With r²SCAN+rVV10, we obtain for the etch step CF3I(g) → CF2 (on 1 N) + F (on 1 Si) + I (on 1 Si) (CF3I breaking its C-I bond) on pristine β-Si3N4(0001) (in-plane cell area of 1.50 nm²) (remark: the surface is metastable, as it has a lower form) a calculated Eg of the thin slab before reaction, surface states included of 2.87 eV, a calculated energy gap Eg of the thin slab with its surface states at the transition state of 0.64 eV and a calculated electronic gap of the thin slab model with surface-bound products, counting surface states of 2.21 eV.
Calculations on the etch step Cl2(g) → Cl (on a further Si) + Cl (on a further Si), with the surface's Si-Si parted (the first reaction of Cl2 near the C-Si back bond of (*Si)2CCl2; once the site has reacted with 1 Cl2; C in place of the reacting Si atom) on Si(100)-(2×1):Cl with one Cl per dimer atom (in-plane cell area of 1.18 nm²) with HSE06-D3(BJ)//r²SCAN+rVV10 (remark: includes the strain of a crowded layer; its k-points omit Γ, so the gap may be too wide) yield a calculated Eg of the thin slab before reaction, surface states included of 1.97 eV, an E_HOMO − E_vac of the slab before reaction of -6.54 eV, an E_LUMO (slab, before reaction, vs. vacuum) of -4.57 eV, a calculated energy gap Eg of the thin slab with its surface states at the transition state of 1.75 eV and a calculated electronic gap of the thin slab model with surface-bound products, counting surface states of 2.09 eV.
Calculations on the reaction O-AlCl2* + OH → O-AlCl(OH)* + Cl (ligand's substitution by a radical; following O-H* + AlCl3 → O-AlCl2* + HCl; the grafted Al is bonded to one O and one OH of the surface) on α-cristobalite SiO2(101) with 4.9 single silanols per nm² (1.63 nm² cell) with HSE06-D3(BJ)//r²SCAN+rVV10 yield a calculated thin-slab Eg including surface states prior to reaction of 7.32 eV, an E_HOMO − E_vac of the slab before the reaction step of -9.05 eV, a pre-reaction slab LUMO (vs. vacuum) of -1.73 eV, a calculated band gap Eg of the thin slab with surface states at the transition-state geometry of 3.23 eV, a calculated band gap of the thin slab after the reaction step (surface states included, any gas-phase product removed) of 7.27 eV and a highest occupied orbital energy E_HOMO of the reacted slab (vacuum level at zero, any gaseous product desorbed) of -8.77 eV.
With HSE06-D3(BJ)//r²SCAN+rVV10, we obtain for the etch step (*Ge)(*GeH)(*Si)SiF + HF(g) + H2O(g) → (*Ge)(*GeH)SiF2 + *SiH + H2O(g) (HF breaking the Si-Si back bond, with H2O as the proton's relay) on Si0.5Ge0.5(100)-(2×1), with one H on each dimer atom (at the Si that starts bonded to F at 1.61, Si at 2.36, Ge at 2.40 and Ge at 2.46 Å, whose 2.36 Å bond breaks, 1.22 nm² cell) (remark: its k-points omit Γ, so the gap may be too wide; one random arrangement of the alloy) a calculated Eg of the thin slab before reaction, surface states included of 2.02 eV, an E_HOMO − E_vac of the slab before reaction of -5.46 eV, an E_LUMO (slab, before reaction, vs. vacuum) of -3.44 eV, a calculated band gap Eg of the thin slab after reaction (surface states included, any gas-phase product removed) of 2.17 eV, a highest occupied orbital energy ε_HOMO of the slab relative to E_vac (post-step, any volatile product removed) of -5.61 eV and an E_LUMO of the reacted slab (E_vac = 0, any gas product removed) of -3.45 eV.